Calculated properties

## MnFe4Ni3 [C2, no. 5]
HSE results
D(E) averaged from about 0.2 eV below to about 0.2 eV above EF: 0.307 states/eV per atom
spin polarisation near the Fermi level: -27.32 %
largest local spin magnetic moment μ_spin: 3.849 μ_B